Computed values

Task: estimate the HSE06, as a correction to r2SCAN+rVV10 result for the (001) surface plane of titanium trisulfide (TiS3) (space group P21/m).
Answer: HSE06 ionisation potential (IP) 5.86 eV and E_vac − EC (HSE06) 4.77 eV

Task: estimate the r2SCAN result for YGeTe3 (space group P21/m).
Answer: mean atomic volume 33 A^3/atom

Task: estimate the r2SCAN result for TaVI6 (space group P-31m).
Answer: mean atomic volume 39 A^3/atom

Task: estimate the an optimally tuned hybrid (PBE-based) result for Cs3GeSe3 (space group C2/m).
Answer: tuned SR EXX fraction 34.4 % and Wannier spread Ω of the orbital used for tuning 4.17 Å²

Q: What does r2SCAN give for CsPd2Te3 (space group P-3m1)?
A: The formation energy from the elements is -0.7 eV atom⁻¹.

Q: What does r2SCAN give for the (0001) BaCu2Ga surface (space group R-3m)?
A: The Ead of H using r²SCAN is -0.582 eV.

Q: What does r2SCANh give for Zn8Ge8Te8SO47 (space group P1)?
A: The calculated electronic band gap Eg with SOC included is 2.62 eV, the mass density is 6.16 g cm⁻³ and the energy relative to competing phases is 103 meV per atom.

Task: estimate the r2SCAN result for Y2Cu5Al5 (space group Pmmm).
Answer: formation energy from the elements -0.5 eV atom⁻¹